DFT results

r²SCAN predicts that an O vacancy with one H 3.5 Å away (charge 0; as H on metal; the missing O was bonded to 1 In, 1 Ga and 2 Zn; the metals nearest to the vacant site are Zn at 1.6 Å, Ga at 2.1 Å, Zn at 2.2 Å, Zn at 2.2 Å and Zn at 3.6 Å) in amorphous InGaZnO₄ (a-InGaZnO₄) (remark: not checked against measurements; a learned potential made the glass; this form is never the stable one in HSE06) has an rms width of the whole ESR spectrum from In, Ga and H hyperfine coupling of 9.8 mT, a standard deviation of the full EPR spectrum due to In, Ga and H hyperfine splittings excluding the largest-contributing nucleus of 5.5 mT and an effective fraction of the ~170-atom cell over which the spin is delocalised (participation ratio) of 0.086.
LAK on r2SCAN geometries predicts that an O vacancy (charge +1; the missing O was bonded to 2 Ga and 1 Zn; nearest metals Ga at 1.9 Å, Zn at 2.3 Å, Ga at 2.4 Å, Zn at 3.1 Å and Ga at 3.5 Å) in non-crystalline In–Ga–Zn oxide with [In]:[Ga]:[Zn] = 1:1:2 (remark: not checked against measurements; a learned potential made the glass; this form is never the stable one in HSE06) has an rms width of the whole ESR spectrum from In, Ga and H hyperfine coupling of 81.0 mT, a standard deviation of the full EPR spectrum due to In, Ga and H hyperfine splittings excluding the largest-contributing nucleus of 6.4 mT and an effective fraction of the ~160-atom cell over which the spin is delocalised (participation ratio) of 0.045.